Simulation summary

With DFT (PBE), we obtain for a free-standing 2D crystal of TaWS4 (ΔL/L0 = +2.25% along the in-plane direction orthogonal to a shortest lattice vector, other dimensions clamped) a work function of 5.84 eV.
Calculations on a sheet of TaSSe with DFT (PBEsol) (remark: doubtful) yield a work function of 5.75 eV.
Calculations on a free-standing 2D crystal of Ta2SiS2 with MS2 yield a work function of 5.21 eV.
Calculations on a sheet of MoSnS4 with DFT (PBE) yield a work function of 5.74 eV.
With DFT-LDA, we obtain for a sheet of TiSnTaS6 (remark: doubtful) a work function of 5.79 eV.
With WC, we obtain for a free-standing 2D crystal of VWS2Se2 (remark: doubtful) a work function of 4.73 eV.
Calculations on a free-standing 2D crystal of HfSnS2Se2 with DFT (PBE) (remark: doubtful) yield a work function of 6.27 eV.
Calculations on a free-standing 2D crystal of Ti2Pt2S4Te3Se with DFT (PBEsol) (remark: doubtful) yield a work function of 4.64 eV.